Simulation summary

compound, case, theory, remark, result
amorphous indium-zinc oxide (2:1 In:Zn), "O atom (bonded to 4 In at 2.11 to 2.30 Å), defect-free, quenched sample 3", LAK on r2SCAN geometries, such values missed their lab check; a learned potential made the glass, ¹⁷O QCC (C_Q) 1.83 MHz
F at the coincidence interface of Ru(0001) with β-Si3N4(0001), "substituting on the most open Ru site, one solute atom per 1.58 nm², matched at 25:3 surface cells, rotated by 30°, Si3N4 strained by 2.6% and 2.6%", r2SCAN, "not checked against measurements; an idealized interface, with no sites tried inside the Si3N4; the solute relaxes over 1 Å off that site", energy change on moving the solute from a substitutional site in bulk Ru to the segregation site -3.02 eV
SiH2I2 on Me-amd-precovered Ni/Si-terminated NiSi(111) (1.9 Me-amd/nm²), "1.54 nm² cell, Me-amd: N,N'-dimethylacetamidinate", RPBE//rev-vdW-DF2, the same calculation in rev-vdW-DF2 missed its lab check on clean surfaces; a pose with a barely broken bond is lower; an adsorbed state may be short-lived; it may split as it lands; the search may have missed a lower arrangement of the layer, Ead (negative = bound) 0.36 eV
single interstitial Co atom in a-Y2Si2O7, "charge +1, mean over cells' lowest sites", r2SCAN, this method missed its lab check; a learned potential made the glass, nearest-neighbor distance of Co 1.97 Å